[evGW0@r2SCAN] orthorhombic Al8P7As in Fmm2: calculated smallest direct gap = 2.437 eV
[GW (G0W0 from HSE06)] Mg5OSe4 in Immm: calculated smallest direct gap = 3.037 eV